Simulation summary

With DLPNO-CCSD(T)/CBS//B3LYP-D4 plus ωB97M-V/SMD solvation, we obtain for the aqueous reaction H2O + Si(OH)3(OSi(OH)2(NHSiH3)) → SiH3(NH2) + Si(OH)3(OSi(OH)3) (undissociated molecules at 1 mol/L in pure water, no explicit solvent) (remark: checked against only a few measurements) a Gibbs energy of reaction at 25 °C of -32.6 kJ/mol. Calculations on CO on Ni-terminated delta-Ni$_{2}$Si(100), cell setting b < a < c (1.05 nm² cell) with rev-vdW-DF2 (remark: the surface itself rearranges; a forced packing, past saturation) yield a work function (13.4 per nm²) of 5.78 eV, a mean Bader charge per adsorbate (13.4 per nm²) of -0.25 e, a work function (14.3 per nm²) of 5.85 eV and a mean Bader charge per adsorbate (14.3 per nm²) of -0.27 e.